With r²SCAN, we obtain for Ag2In8Sn3 in C2/m a principal EFG component Vzz at the Ag site of -0.85 ×10²¹ V/m² and a (Vxx − Vyy)/Vzz at the Ag site of 0.52.
Calculations on Ni₅Pt₆Zn in Cmmm with r²SCAN yield a principal EFG component Vzz at the Zn site of -1.74 ×10²¹ V/m², a (Vxx − Vyy)/Vzz at the Zn site of 0.30, an absolute value of the nuclear quadrupole coupling constant of zinc of 5.12 MHz and a highest pure quadrupole resonance frequency of zinc of 1.51 MHz.
Calculations on Ni21SnB20 in Pm-3m with r²SCAN yield a principal EFG component Vzz at the Sn site of 0.00 ×10²¹ V/m².
Calculations on Rb₂UIBr₅ in Cm with r2SCAN+U yield a principal EFG component Vzz at the I site of 11.2 ×10²¹ V/m², a (Vxx − Vyy)/Vzz at the I site of 0.20, an absolute value of the nuclear quadrupole coupling constant of iodine of 187 MHz and a highest pure quadrupole resonance frequency of iodine of 55.6 MHz.
With r²SCAN, we obtain for BaRhSn in P2₁3 a principal EFG component Vzz at the Sn site of 20.2 ×10²¹ V/m² and a (Vxx − Vyy)/Vzz at the Sn site of 0.00.
Calculations on LiAcHf2N4 in Cmcm with r²SCAN yield a principal EFG component Vzz at the Li site of -0.08 ×10²¹ V/m², a (Vxx − Vyy)/Vzz at the Li site of 0.88, an absolute value of the nuclear quadrupole coupling constant of lithium of 0.078 MHz, a highest pure quadrupole resonance frequency of lithium of 0.044 MHz, a principal EFG component Vzz at the Ac site of -24.0 ×10²¹ V/m² and a (Vxx − Vyy)/Vzz at the Ac site of 0.60.
With r²SCAN, we obtain for Ti₃SnB in Pm3̄m a principal EFG component Vzz at the Ti site of -12.6 ×10²¹ V/m², a (Vxx − Vyy)/Vzz at the Ti site of 0.00, an absolute value of the nuclear quadrupole coupling constant of titanium of 75.1 MHz, a highest pure quadrupole resonance frequency of titanium of 16.1 MHz, a principal EFG component Vzz at the Sn site of 0.00 ×10²¹ V/m² and a principal EFG component Vzz at the B site of 0.00 ×10²¹ V/m².
With r2SCAN+U, we obtain for CaFeF₅ in C2/c a principal EFG component Vzz at the Ca site of -2.41 ×10²¹ V/m², a (Vxx − Vyy)/Vzz at the Ca site of 0.57, an absolute value of the nuclear quadrupole coupling constant of calcium of 2.38 MHz, a highest pure quadrupole resonance frequency of calcium of 0.492 MHz, a principal EFG component Vzz at the Fe site of 5.97 ×10²¹ V/m² and a (Vxx − Vyy)/Vzz at the Fe site of 0.97.
Calculations on LaScFe₂Ge₂C in Cm with r²SCAN yield a principal EFG component Vzz at the La site of 3.05 ×10²¹ V/m², a (Vxx − Vyy)/Vzz at the La site of 0.50, an absolute value of the nuclear quadrupole coupling constant of lanthanum of 15.2 MHz, a highest pure quadrupole resonance frequency of lanthanum of 3.17 MHz, a principal EFG component Vzz at the Sc site of -1.93 ×10²¹ V/m² and a (Vxx − Vyy)/Vzz at the Sc site of 0.26.
With r²SCAN, we obtain for SrFe₂Ge₂ in C2/m a principal EFG component Vzz at the Ge site of 9.87 ×10²¹ V/m², a (Vxx − Vyy)/Vzz at the Ge site of 0.02, an absolute value of the nuclear quadrupole coupling constant of germanium of 46.8 MHz and a highest pure quadrupole resonance frequency of germanium of 7.80 MHz.
Calculations on Sc2FeAl4Si2 in I4/mmm with r²SCAN yield a principal EFG component Vzz at the Al site of 3.40 ×10²¹ V/m², a (Vxx − Vyy)/Vzz at the Al site of 0.87, an absolute value of the nuclear quadrupole coupling constant of aluminum of 12.1 MHz, a highest pure quadrupole resonance frequency of aluminum of 3.26 MHz, a principal EFG component Vzz at the Si site of -0.11 ×10²¹ V/m² and a (Vxx − Vyy)/Vzz at the Si site of 0.24.
Calculations on NaTlFeCl₅ in C2/c with r2SCAN+U+rVV10 yield a principal EFG component Vzz at the Fe site of -1.76 ×10²¹ V/m² and a (Vxx − Vyy)/Vzz at the Fe site of 0.85.
With r²SCAN, we obtain for Ba₃(SeO₃)₂I₂ in C2/c a principal EFG component Vzz at the Se site of -35.4 ×10²¹ V/m², a (Vxx − Vyy)/Vzz at the Se site of 0.16, a principal EFG component Vzz at the I site of 8.46 ×10²¹ V/m², a (Vxx − Vyy)/Vzz at the I site of 0.60, an absolute value of the nuclear quadrupole coupling constant of iodine of 141 MHz and a highest pure quadrupole resonance frequency of iodine of 39.8 MHz.
With r²SCAN, we obtain for NbMnSi in P6̄2m a principal EFG component Vzz at the Nb site of -2.14 ×10²¹ V/m², a (Vxx − Vyy)/Vzz at the Nb site of 0.06, an absolute value of the nuclear quadrupole coupling constant of niobium of 16.6 MHz, a highest pure quadrupole resonance frequency of niobium of 2.77 MHz, a principal EFG component Vzz at the Mn site of -0.87 ×10²¹ V/m² and a (Vxx − Vyy)/Vzz at the Mn site of 0.44.
With r²SCAN, we obtain for paracelsian-type SrGa₂Si₂O₈ a principal EFG component Vzz at the Sr site of -4.32 ×10²¹ V/m², a (Vxx − Vyy)/Vzz at the Sr site of 0.97, an absolute value of the nuclear quadrupole coupling constant of strontium of 31.9 MHz and a highest pure quadrupole resonance frequency of strontium of 4.88 MHz.
With r2SCAN+rVV10, we obtain for C₁₆H₁₆CdO₁₀S in C2 a principal EFG component Vzz at the Cd site of 8.60 ×10²¹ V/m², a (Vxx − Vyy)/Vzz at the Cd site of 0.13, a principal EFG component Vzz at the S site of -0.75 ×10²¹ V/m², a (Vxx − Vyy)/Vzz at the S site of 0.86, an absolute value of the nuclear quadrupole coupling constant of sulfur of 1.25 MHz and a highest pure quadrupole resonance frequency of sulfur of 0.700 MHz.
With r2SCAN+rVV10, we obtain for CsAcHgS₃ in P2₁/m a principal EFG component Vzz at the Cs site of -2.61 ×10²¹ V/m², a (Vxx − Vyy)/Vzz at the Cs site of 0.11, an absolute value of the nuclear quadrupole coupling constant of cesium of 0.216 MHz, a highest pure quadrupole resonance frequency of cesium of 0.046 MHz, a principal EFG component Vzz at the Ac site of 15.5 ×10²¹ V/m² and a (Vxx − Vyy)/Vzz at the Ac site of 0.71.
Calculations on CrTa₃Se₆ in P6₃22 with r²SCAN yield a principal EFG component Vzz at the Cr site of -1.55 ×10²¹ V/m², a (Vxx − Vyy)/Vzz at the Cr site of 0.00, an absolute value of the nuclear quadrupole coupling constant of chromium of 5.61 MHz, a highest pure quadrupole resonance frequency of chromium of 2.81 MHz, a principal EFG component Vzz at the Se site of 7.37 ×10²¹ V/m² and a (Vxx − Vyy)/Vzz at the Se site of 0.17.
Calculations on elpasolite Rb₂KGaF₆ with r²SCAN yield a principal EFG component Vzz at the Rb site of 0.00 ×10²¹ V/m², a principal EFG component Vzz at the K site of 0.00 ×10²¹ V/m², a principal EFG component Vzz at the Ga site of 0.00 ×10²¹ V/m², a principal EFG component Vzz at the F site of 7.43 ×10²¹ V/m² and a (Vxx − Vyy)/Vzz at the F site of 0.00.
Calculations on Y₆Pt₂AsSe₃ in C2/m with r²SCAN yield a principal EFG component Vzz at the As site of 1.80 ×10²¹ V/m², a (Vxx − Vyy)/Vzz at the As site of 0.76, an absolute value of the nuclear quadrupole coupling constant of arsenic of 13.5 MHz and a highest pure quadrupole resonance frequency of arsenic of 7.38 MHz.
Calculations on Mo₂MnGaN in P4/mmm with r²SCAN yield a principal EFG component Vzz at the Mo site of -13.6 ×10²¹ V/m², a (Vxx − Vyy)/Vzz at the Mo site of 0.95, an absolute value of the nuclear quadrupole coupling constant of molybdenum of 7.23 MHz, a highest pure quadrupole resonance frequency of molybdenum of 1.93 MHz, a principal EFG component Vzz at the Mn site of -6.82 ×10²¹ V/m² and a (Vxx − Vyy)/Vzz at the Mn site of 0.00.
With r²SCAN, we obtain for PbMg₃(CO₃)₄ in R32 a principal EFG component Vzz at the Pb site of -10.1 ×10²¹ V/m², a (Vxx − Vyy)/Vzz at the Pb site of 0.00, a principal EFG component Vzz at the Mg site of 0.41 ×10²¹ V/m², a (Vxx − Vyy)/Vzz at the Mg site of 0.08, an absolute value of the nuclear quadrupole coupling constant of magnesium of 1.99 MHz and a highest pure quadrupole resonance frequency of magnesium of 0.596 MHz.
With r²SCAN, we obtain for La₃Ni₂Ge₄ in C2/m a principal EFG component Vzz at the Ni site of 3.07 ×10²¹ V/m², a (Vxx − Vyy)/Vzz at the Ni site of 0.74, an absolute value of the nuclear quadrupole coupling constant of nickel of 12.0 MHz and a highest pure quadrupole resonance frequency of nickel of 6.55 MHz.
Calculations on YZrRuIr in P4mm with r²SCAN yield a principal EFG component Vzz at the Ru site of 2.76 ×10²¹ V/m², a (Vxx − Vyy)/Vzz at the Ru site of 0.00, an absolute value of the nuclear quadrupole coupling constant of ruthenium of 30.7 MHz and a highest pure quadrupole resonance frequency of ruthenium of 9.20 MHz.